Simulation summary

| Formula | Symmetry | Method | Cell volume per atom [Å³/atom] |
|---|---|---|---|
| ordered Cd0.25Zn0.75Se0.5Te0.5 | P3m1 | DFT-PBEsol | 26.5 |